Simulation summary

Task: estimate the PBE result for a v_Ga (q = 0) center (site 2 of 2) in Ga2AlP3 (space group P3m1) (supercell size: 24 atoms, reference: pure elements).
Answer: formation energy 4.18 eV

Task: estimate the PBEsol result for a v_Cu (q = 0) center (16-fold site) in C15b ZrCu5 (24-atom simulation cell, Zr-rich chemical potentials).
Answer: formation energy 1.76 eV

Task: estimate the HSE06@PBE result for the (010) surface of SnSi2Ge3 (space group Imm2) (H-terminated 18.0 Å slab).
Answer: calculated band gap 1.05 eV

Task: estimate the PBE+D3(BJ) result for an ultrathin sheet of ZrMo3Se3Te5 (space group Pm) (1L nanosheet).
Answer: cleavage energy 0.64 J/m2

Q: What does SevenNet-0 (machine-learned potential) give for a Bi_Se center in Mg2HgS2Se (space group P3m1) (substitution level 1/4)?
A: The substitution energy is 1.47 eV.

Q: What does WC give for a sheet of WSeTe?
A: The electron affinity is 3.77 eV.

Q: What does PBEsol give for AgW3 (space group Fm-3m)?
A: The volume is 15.9 Å³/atom.

Q: What does HSE06 give for the (11-20) surface of wurtzite indium monoantimonide (space group P6_3mc) (9.2 Å thick layer)?
A: The electron affinity is 3.54 eV.
Experimentally, InSb (F-43m) has an electron affinity of 4.59 eV (300 K).